First-principles data

| Compound | Symmetry | Case | Method | Remark | Result |
|---|---|---|---|---|---|
| Ca2CrTaO6 | C2/m | Ni substituting for Cr, 1 in 4 | r2SCAN+rVV10 | not the ground state | total spin magnetic moment of the cell 10 μ_B; largest on-site spin moment 2.383 μ_B |
| CsCuAs | C2/m | - | DFT (PBEsol) | - | Debye temperature derived from elastic moduli 161.6 K |
| ordered Cd0.5Zn0.5GeAs2 | I-4 | Si dopant on a Ge site (site 2 of 2), 1 out of 8 | mBJ | - | computed largest eigenvalue gap in the neighborhood of the Fermi level 0.922 eV; computed ε(lowest unoccupied) − ε(highest occupied) 0.922 eV |
| Ta4NiP | P4/mcc | (101) surface, 3.8 Å film | HSEsol | - | computed energy gap 0.00 eV |
| MgNiIn | Pnma | - | HSE12s+SOC | - | near-Fermi-level density of states (DOS, window half-width ≈ 0.4 eV) 0.377 states/eV per atom |
| NaIn2BiI6 | R3 | neutral missing In atom (site 1 of 2), supercell size: 30 atoms | r2SCAN+rVV10 | - | computed largest eigenvalue gap in the neighborhood of the Fermi level 1.217 eV; computed ε(lowest unoccupied) − ε(highest occupied) 0.505 eV |
| Ba2MnO4 | I4/mmm | (001) surface, 13.1 Å slab | r2SCAN+rVV10 | not the ground state | surface energy 0.53 J/m² |
| HfS2 (hafnium disulphide) | Fd-3m | (001) surface, 12.8 Å slab | DFT-LDA | - | E_vac − E_CBM 5.47 eV |
| MoNiCu | P-6m2 | - | HSE06 hybrid DFT | - | near-Fermi-level density of states (DOS, window half-width ≈ 0.4 eV) 0.309 states/eV per atom |
| ZrNi4In | F-43m | Sn dopant on an In site, Sn doping level: 25% | OFR2 | - | near-Fermi-level density of states (DOS, window half-width ≈ 0.4 eV) 0.855 states/eV per atom |
| Sr3Si5 | P31m | neutral missing Si atom (3-fold site), supercell size: 48 atoms | HSE03 | - | near-Fermi-level density of states (DOS, window half-width ≈ 0.4 eV) 0.299 states/eV per atom |
| MgScAg2F7 | Imm2 | Cl dopant on a F site (site 1 of 6), 1 out of 28 | DFT (PBEsol) | - | ΔE_sub 1.84 eV |